{"compound": "Li4Pd3", "space_group": "I4/mmm", "method": "DFT (r2SCAN)", "states at the Fermi level per eV per atom of its element (Pd 4d)": 0.12}
{"compound": "rhombohedral Ba2Pd6SbSi", "space_group": "R-3m", "method": "DFT (r2SCAN)", "states at the Fermi level per eV per atom of its element (Ba 5d)": 0.33, "states at the Fermi level per eV per atom of its element (Pd 4d)": 0.24, "states at the Fermi level per eV per atom of its element (Si 3p)": 0.90, "states at the Fermi level per eV per atom of its element (Sb 5s)": 0.067, "states at the Fermi level per eV per atom of its element (Sb 5p)": 0.24}
{"compound": "triclinic NiRh2Sr8", "space_group": "P-1", "method": "DFT (r2SCAN)", "states at the Fermi level per eV per atom of its element (Sr 4d)": 0.48, "states at the Fermi level per eV per atom of its element (Ni 3d)": 0.14, "states at the Fermi level per eV per atom of its element (Rh 4d)": 0.42}
{"compound": "Rh2HfIn", "space_group": "Fm-3m", "method": "DFT (r2SCAN)", "states at the Fermi level per eV per atom of its element (Rh 4d)": 0.76, "states at the Fermi level per eV per atom of its element (Hf 5d)": 0.50, "states at the Fermi level per eV per atom of its element (In 5s)": 0.024, "states at the Fermi level per eV per atom of its element (In 5p)": 0.41}
{"compound": "hexagonal Al3Ge2Hf3Mn", "space_group": "P-62m", "method": "DFT (r2SCAN)", "states at the Fermi level per eV per atom of its element (Hf 5d)": 0.59, "states at the Fermi level per eV per atom of its element (Mn 3d)": 0.71, "states at the Fermi level per eV per atom of its element (Al 3p)": 0.11, "states at the Fermi level per eV per atom of its element (Ge 4s)": 0.005, "states at the Fermi level per eV per atom of its element (Ge 4p)": 0.063}
{"compound": "trigonal Ga2La2NiPd3", "space_group": "P3m1", "method": "DFT (r2SCAN)", "states at the Fermi level per eV per atom of its element (La 5d)": 0.59, "states at the Fermi level per eV per atom of its element (La 4f)": 0.091, "states at the Fermi level per eV per atom of its element (Ni 3d)": 0.47, "states at the Fermi level per eV per atom of its element (Pd 4d)": 0.16, "states at the Fermi level per eV per atom of its element (Ga 4s)": 0.043, "states at the Fermi level per eV per atom of its element (Ga 4p)": 0.63}
{"compound": "Ti2Fe2Co2InGa", "space_group": "P-4m2", "method": "DFT (r2SCAN)", "states at the Fermi level per eV per atom of its element (Ti 3d)": 0.28, "states at the Fermi level per eV per atom of its element (Fe 3d)": 0.83, "states at the Fermi level per eV per atom of its element (Co 3d)": 0.37, "states at the Fermi level per eV per atom of its element (In 5s)": 0.015, "states at the Fermi level per eV per atom of its element (In 5p)": 0.12, "states at the Fermi level per eV per atom of its element (Ga 4s)": 0.010}
{"compound": "NaAgCl3", "space_group": "R-3c", "method": "DFT (r2SCAN)", "states at the Fermi level per eV per atom of its element (Ag 4d)": 0.57, "states at the Fermi level per eV per atom of its element (Cl 3p)": 0.34}
{"compound": "CeCuAsH", "space_group": "P-3m1", "method": "DFT (r2SCAN)", "states at the Fermi level per eV per atom of its element (Ce 5d)": 0.014, "states at the Fermi level per eV per atom of its element (Ce 4f)": 0.47, "states at the Fermi level per eV per atom of its element (Cu 3d)": 0.007, "states at the Fermi level per eV per atom of its element (As 4s)": 0.00, "states at the Fermi level per eV per atom of its element (As 4p)": 0.005, "states at the Fermi level per eV per atom of its element (H 1s)": 0.001}
{"compound": "YNb2Ru5B2", "space_group": "Cmmm", "method": "DFT (r2SCAN)", "states at the Fermi level per eV per atom of its element (Y 4d)": 0.19, "states at the Fermi level per eV per atom of its element (Nb 4d)": 0.50, "states at the Fermi level per eV per atom of its element (Ru 4d)": 0.32, "states at the Fermi level per eV per atom of its element (B 2p)": 0.13}
{"compound": "monoclinic Ge2Ir2La4Sn3", "space_group": "C2/m", "method": "DFT (r2SCAN)", "states at the Fermi level per eV per atom of its element (La 5d)": 0.64, "states at the Fermi level per eV per atom of its element (La 4f)": 0.081, "states at the Fermi level per eV per atom of its element (Ir 5d)": 0.69, "states at the Fermi level per eV per atom of its element (Sn 5s)": 0.030, "states at the Fermi level per eV per atom of its element (Sn 5p)": 0.41, "states at the Fermi level per eV per atom of its element (Ge 4s)": 0.060}
{"compound": "CaPtZn2Ge", "space_group": "Imm2", "method": "DFT (r2SCAN)", "states at the Fermi level per eV per atom of its element (Ca 3d)": 0.46, "states at the Fermi level per eV per atom of its element (Pt 5d)": 0.37, "states at the Fermi level per eV per atom of its element (Zn 3d)": 0.014, "states at the Fermi level per eV per atom of its element (Ge 4s)": 0.043, "states at the Fermi level per eV per atom of its element (Ge 4p)": 0.57}